Calculations on Na2PbTiO4 (#119) with MACE-MPA-0 (machine-learned potential) (remark: without LO-TO splitting) yield a top zone-centre optical mode of 555 cm^-1.
Calculations on hexagonal lithium iodide with PBE yield a compression modulus of 15 GPa. When LiI (Fm-3m) is measured, the bulk modulus is 16.8 GPa (piston volume).
With LDA, we obtain for a 2D sheet of germanium monosulfide an ionization potential (IP) of 4.76 eV.
Calculations on ordered Ge0.625Si0.375 (#156) (biaxial ε∥ = +0.5%, (0001) plane) with Tersoff (force field) yield a softest optical mode frequency at q = 0 (negative if unstable) of 78.66 cm^-1.
Calculations on Gd9Co7In14 (#225) with PBE+U yield an E_f of -0.28 eV atom⁻¹.
Calculations on GeSSe (P3m1) with optB88-vdW yield an E_f of -0.20 eV atom⁻¹.
With PBEsol, we obtain for ordered Ta0.25Nb0.75As0.5P0.5 (#8) (under uniaxial strain of +1.6% in the [100] direction) a computed bandgap of 0.00 eV.
Calculations on tetragonal perovskite barium titanate with GLLB-SC yield a computed bandgap of 3.79 eV. Experimentally, it has a band gap of 3.2 eV (undoped).